When monoclinic SrHg2Sn2 (#12) is calculated with DFT (r2SCAN), the states at the Fermi level per eV per atom of its element (Sr 4d) is 0.16, the states at the Fermi level per eV per atom of its element (Hg 5d) is 0.013, the states at the Fermi level per eV per atom of its element (Sn 5s) is 0.021 and the states at the Fermi level per eV per atom of its element (Sn 5p) is 0.28. When monoclinic V4Cr2Ge3C3 (#15) is calculated with DFT (r2SCAN), the states at the Fermi level is 0.62 per eV per atom. When monoclinic KBePaS4 (#11) is calculated with DFT (r2SCAN), the distance to the next valence band is 0.57 eV. We ran DFT (r2SCAN) on hexagonal ScGa3 (#194) and found that its reflectance (450 nm) is 64 %, its reflectance (550 nm) is 67 %, its reflectance (633 nm) is 62 % and its reflectance (650 nm) is 62 %. We ran DFT (r2SCAN) on orthorhombic Ni5PdPt6 (#65) and found that its sizes of spin moments (with spin-orbit coupling, Ni) is 0.97 μB, its sizes of spin moments (with spin-orbit coupling, Pd) is 0.24 μB, its sizes of spin moments (with spin-orbit coupling, Pt) is 0.37 μB and its net spin moment (with spin-orbit coupling) is 6.90 μB per formula unit. When monoclinic BaSO4 (#14) is calculated with DFT (r2SCAN), the hole mass (at 8° from the normal to the ab plane) is 6.0 m_e, the hole mass (along b) is 16 m_e and the hole mass (at 8° from a) is 22 m_e. We ran r2SCAN+rVV10 on trigonal ordered GaSe0.5S0.5 (#164) and found that its bulk modulus is 34 GPa. We ran DFT (r2SCAN) on K2CN2 (C2/m) and found that its gap slope with pressure is 158 meV/GPa, its theoretical gap slope with log volume is -5.36 eV, its theoretical least direct gap slope with log volume is -5.36 eV and its hydrostatic bulk modulus is 33.9 GPa. When SmZn2 (Imma) is calculated with DFT (r2SCAN), the permittivity at 633 nm (ε1) is -6.0 and the permittivity at 633 nm (ε2) is 17. We ran DFT (r2SCAN) on orthorhombic Y2AlGe2 (#71) and found that its field gradient Vzz (Y) is -1.82 ×10²¹ V/m², its field gradient's asymmetry (Y) is 0.78, its field gradient Vzz (Al) is -2.26 ×10²¹ V/m², its field gradient's asymmetry (Al) is 0.57, its quadrupole coupling size (Al) is 8.00 MHz and its highest NQR line (Al) is 2.27 MHz. We ran DFT (r2SCAN) on trigonal Rb3Ac(AsO4)2 (#164) and found that its mean electron mass is 0.44 m_e. We ran DFT (r2SCAN) on Mg3RuIr2Sn3 (P-62m) and found that its states at Fermi level with spin-orbit coupling is 0.45 per eV per atom. When rhombohedral Li4Dy3YS8 (#166) is calculated with DFT (r2SCAN), the energy of formation is -2.12 eV/atom. We ran r2SCAN+rVV10 on CsRbTiBr6 (P312) and found that its volume is 40.7 Å³/atom. When orthorhombic Ni2MnGe (#63) is calculated with DFT (r2SCAN), the magnetisation is 1.00 T and the spin polarisation at Fermi level is 30 %. We ran DFT (r2SCAN) on Mg8RuAg2 (Immm) and found that its field gradient Vzz (Ru) is -3.85 ×10²¹ V/m², its field gradient's asymmetry (Ru) is 0.91, its quadrupole coupling size (Ru) is 42.8 MHz, its highest NQR line (Ru) is 11.5 MHz, its field gradient Vzz (Ag) is 2.83 ×10²¹ V/m² and its field gradient's asymmetry (Ag) is 0.52.